r2SCAN run on Lu2ZrO5 in Cmcm, (100) surface finished: surface energy = 1.03 J/m2
G0W0 from r²SCAN run on orthorhombic Au3InRb2 in Pmma finished: lifetime of electrons at 2 eV by G0W0 = 7.9 fs, inelastic mean free path of electrons at 2 eV by G0W0 = 3.6 nm, inelastic mean free path of electrons at 5 eV by G0W0 = 1.0 nm, lifetime of holes at 2 eV by G0W0 = 8.3 fs, inelastic mean free path of holes at 2 eV by G0W0 = 2.8 nm
r2SCAN run on CaCdGe2As4 in I-4 finished: theoretical band gap = 0.28 eV
r²SCAN+rVV10 run on rhombohedral S2TeY4 in R-3m, (10-17) surface finished: work function = 2.94 eV
r²SCAN+U run on tetragonal F8GdLiU in I-4 finished: density = 5.92 g/cm³, energy above competing phases = 59 meV/atom
r²SCAN, intrinsic part, bands filled at 300 K run on cubic O12Ti4Y3 in Im-3m finished: spin Hall conductivity in r2SCAN with the spin along its own flow = 0 ħ/e S/cm, spin Hall conductivity in r2SCAN = -44 ħ/e S/cm
HSE06 run on karrooite (MgTi2O5) in Cmcm finished: theoretical least direct gap = 4.54 eV; vs expt.: band gap 3.6 eV (298 K)
HSE06, on the structure from r²SCAN+U, of the electrons alone, at long wavelengths run on Ga2V4O11 in P-1 finished: refractive index = 2.339, birefringence = 0.237
linear response in r²SCAN run on orthorhombic Ga3ZnZr4 in Imm2 finished: electron-phonon coupling λ = 0.48
r²SCAN0 run on orthorhombic CaCsO3Tl in Cmcm finished: static dielectric constant = 11.5
phonons at Γ and the response to a field (r²SCAN+rVV10) run on KAlTe2 in I4/mcm finished: static permittivity, as AMSET was given it = 8.6, polar phonon's effective energy = 23 meV
Boltzmann equation in r²SCAN+rVV10 run on orthorhombic AgSbTe in Pnma, temperature: 300 (remark: without scattering by electrons) finished: mean lattice thermal conductivity at 300 K by the Boltzmann equation in r2SCAN = 1.02 W/(m K), lattice thermal conductivity in r2SCAN with dispersion forces at 300 K in the worst direction = 0.77 W/(m K), ratio of the best direction's lattice thermal conductivity to the worst's at 300 K by the Boltzmann equation in r2SCAN = 1.80
r2SCAN run on rhombohedral Ba3Ir2O9 in R-3m finished: bulk modulus = 104 GPa
r2SCAN run on orthorhombic CuO4Ru in Cmmm finished: width of the clear window above the lowest plasmon = 0.00 eV, width of the hyperbolic range of photon energy = 0.03 eV, chroma C* = 5, lightness L* = 73, redness a* = 4, yellowness b* = -2
r2SCAN run on monoclinic Pt2Sc5 in C2/c finished: bulk modulus = 84 GPa
Boltzmann equation in r²SCAN+rVV10 run on monoclinic BiInS in C2/m finished: share of the lattice thermal conductivity that is tunnelling between modes at 300 K by the Boltzmann equation in r2SCAN = 1.39 %, ratio of the best direction's lattice thermal conductivity to the worst's at 300 K by the Boltzmann equation in r2SCAN = 6.25, lattice thermal conductivity in r2SCAN with dispersion forces at 300 K in the worst direction = 0.99 W/(m K), mean width of the phonons, as a share of their frequency, in r2SCAN with dispersion forces at 300 K = 1.5 %, mean lattice thermal conductivity at 300 K by the Boltzmann equation in r2SCAN = 3.06 W/(m K)
Boltzmann equation in the hybrid HSE06 run on monoclinic Ga2LiNaO12Si4 in C2 finished: share of the lattice thermal conductivity that is tunnelling between modes at 300 K by the Boltzmann equation in HSE06 = 22.12 %, ratio of the best direction's lattice thermal conductivity to the worst's at 300 K by the Boltzmann equation in HSE06 = 1.72, lattice thermal conductivity in HSE06 at 300 K in the worst direction = 2.56 W/(m K), mean width of the phonons, as a share of their frequency, at 300 K by the Boltzmann equation in HSE06 = 4.66 %, mean lattice thermal conductivity at 300 K by the Boltzmann equation in HSE06 = 3.29 W/(m K)
r2SCAN run on Y4MgCu in F-43m finished: net magnetic moment = 0.07 μB/atom
HSE06 run on AgCuZnSiTe4 in I-4 finished: theoretical least direct gap = 1.64 eV, density = 5.66 g/cm³, energy above competing phases = -14 meV/atom
r²SCAN with independent particles and HSE06's gap, where absorption reaches 1 per μm run on spinel zinc indate in Fd-3m (remark: 0.48 eV above the gap) finished: photon energy at which absorption reaches 1 per μm = 3.46 eV
r2SCAN run on orthorhombic B3Mo3Ni in Cmcm finished: formation energy = -0.51 eV/atom
r2SCAN run on monoclinic Co3O6Pt in P2/m finished: volume = 9.8 Å³/atom
r2SCAN run on monoclinic Cl4OsSc4 in C2/c finished: net magnetic moment = 0.00 μB/atom
r2SCAN run on GaAl2As3 in Cc finished: bulk modulus = 75 GPa